With r2SCAN with a full core hole, we obtain for an O atom (neighbours Ga at 1.93 Å (which has 5 O), Zn at 1.98 Å (5 O), Zn at 2.00 Å (4 O), In at 2.13 Å (6 O)) in amorphous In-Ga-Zn-O (In:Ga:Zn = 2:1:2) (defect-free, quenched sample 2, 1 eV broadening, energy scale calibrated to ZnO's measured peak) (remark: such values missed their lab check; a learned potential made the glass) an O K-edge absorption onset at a cross section of 0.25 Mb of 532.53 eV, a centre of gravity of the oxygen K-edge X-ray absorption spectrum over 528–548 eV of 538.84 eV, an oxygen K-edge absorption peak energy (1st of 3 peaks) of 534.9 eV, an E_peak (O K-edge XAS, 2nd of 3 peaks) of 537.9 eV and an O K-edge XANES peak position (peak 3 of 3) of 541.0 eV.

With B2GP-PLYP-D3(BJ)//ωB97X-D3(BJ), we obtain for the vapor-phase elimination of atomic F from CF3SF5 to give SF4CF3 (parent molecule: trifluoromethylsulfur pentafluoride) (remark: not checked against measurements) an energy required to break the bond at T = 0 K of 4.22 eV.

Calculations on the reaction Si-O + NH3 → Si-NH2 + H-O of one molecule with one Si-O bond in porous low-k organosilicate glass (SiCOH) with two methyl groups per three Si atoms (simulated as Si27C18O45H54) (at one 1.63 Å bond picked as typical, with the attacked Si bonded to 4 O, and the leaving O to 2 Si at an angle of 137° to the bond) with PBE0-D3(BJ) on r2SCAN+rVV10 geometries (remark: the glass is a bond-switching model) yield a computed gamma-point energy gap of the simulation cell before exposure to the molecule of 7.77 eV, a computed cell bandgap at the Γ point with the molecule adjacent, prior to reaction of 6.72 eV, a computed E_LUMO − E_HOMO at Γ for the TS cell of 6.56 eV and a computed HOMO–LUMO gap of the product cell at Γ of 7.39 eV.

Calculations on the etch step CCl4(g) → CCl3 (near the surface, with no covalent bond to it) + Cl (on 1 Al), where the CCl3 is held as a cation (CCl4 breaking its C-Cl bond) on bare α-Al2O3(0001) (1.37 nm² cell) with r2SCAN+rVV10 (remark: not checked against measurements; the product is barely a minimum) yield a reaction energy relative to the separated reactants of -0.42 eV.

Calculations on gaseous WF3(OH) (name: trifluoro(hydroxo)tungsten) with binary-encounter-Bethe (BEB) theory on Hartree-Fock orbitals with an ωB97M-V threshold (remark: not checked against measurements; Hartree-Fock's electronic state may differ from DFT's) yield a Maxwellian electron-impact ionization rate coefficient at Te = 2 eV of 1.6e-16 m³/s, a Maxwellian electron-impact ionization rate coefficient at Te = 3 eV of 1.2e-15 m³/s, a Maxwellian electron-impact ionization rate coefficient at Te = 5 eV of 7.3e-15 m³/s and a Maxwellian electron-impact ionization rate coefficient at Te = 10 eV of 4.3e-14 m³/s.

With HSE06 on r2SCAN geometries, we obtain for a Zn atom (neighbours O at 1.93, 1.94 and 2.02 Å; H at 1.56 Å; nearest metal Zn at 2.75 Å; 1.56 Å from the defect) at an O vacancy holding one H (charge -1; as H on metal; the missing O was bonded to 3 In and 1 Zn; nearest metals In at 1.8 Å, In at 2.0 Å, Zn at 2.1 Å, In at 3.2 Å and In at 3.4 Å) in a-InZnO (In:Zn = 2:1) (remark: such values missed their lab check; a learned potential made the glass; it may ionize in a larger cell; metals trap two of the electrons, and in HSE06 such forms are almost never as stable as charge +1; includes a lasting rearrangement of the glass) a zinc-67 quadrupolar coupling C_Q of 21.8 MHz and an EFG tensor asymmetry of 0.56.

Calculations on the aqueous equilibrium [CuF3(H2O)3]⁻ + F⁻ ⇌ [CuF4(H2O)]²⁻ + 2 H2O with r2SCAN-D4/SMD//B3LYP-D4 with 12 explicit outer waters (remark: the same calculation in ωB97M-V/SMD missed its lab check; the method's mean absolute error on like measurements is 1.9 log units) yield a log10 of the association constant at 25 °C of -1.1.

Calculations on the reaction Cl(g) + H* → HCl(g) (abstraction by a radical) at a surface Si atom on hydrogen-terminated Si(001)-2×1 surface (2.36 nm² cell) with r2SCAN+rVV10 (remark: the path is probably at a poor site) yield a ZPE correction to the reaction energy, separated reactants → separated products of -0.03 eV.

With r2SCAN+rVV10, we obtain for an inhibitor layer of HCOOH (bound by HCOOH + OH* → CHO2* + H2O) on methylated amorphous SiO2 (a model of SiOCH), with 2.8 Si-CH3 and 1.4 OH per nm² (1.45 nm² cell) (remark: this method missed its lab check on layers' densities and losses; another form might fill its gaps; one patch of a glass that a learned potential made; the full layer is unfavourable at 200 °C and 100 Pa; the slab may have a lower form) an areal density at saturation (limit: no sites left, or further molecules bound more than 0.5 eV less strongly than the first) of 1.4 molecules per nm².

Calculations on a N_Si center in β-Si3N4 (net spin 1 μB at charge 0 and 0 μB at charge -1, in a metastable form at charge 0) with HISS (remark: such values missed their lab check) yield a vertical emission energy for radiative electron capture at charge state 0 of 3.36 eV, a vertical excitation energy from the defect level to the CBM, initial charge state -1 of 5.35 eV, a classical (Franck-Condon) emission energy for radiative hole capture at charge -1 of 1.28 eV and a vertical optical transition energy for hole ionization at q = 0 of 3.26 eV.

Calculations on hexagonal ZrCo6Ge6 (space group #191) (r2SCAN structure) with r2SCAN with spin–orbit coupling yield a ρ₀λ product along a (constant mean free path approximation) of 31.8 ×10⁻¹⁶ Ω m², a c-axis ρ₀λ figure of merit in the constant-mean-free-path approximation of 7.60 ×10⁻¹⁶ Ω m² and a ρλ product (constant mean free path, from the direction-averaged conductivity) of 15.4 ×10⁻¹⁶ Ω m².

Calculations on a Sb_Y center in C-type Y2O3 (charge 0, on the Y site with 6 O at 2.28 Å, atom: Sb with 6 O at 2.14 to 2.52 Å, part of the defect) with PBEsol ΔSCF on r2SCAN geometries (remark: such values missed their lab check, which had only other elements) yield a Sb 3d binding energy minus that of antimony substituting for yttrium in charge state +2 of -1.35 eV.